Calculated properties

Calculations on chlorine in an interstitial position in Al25Hf12.5O62.5 glass (at.%) (mean over sites) with HSE06 (remark: this method failed its lab check; a learned potential made the glass) yield a defect U_eff, charge state 0 of -0.65 eV.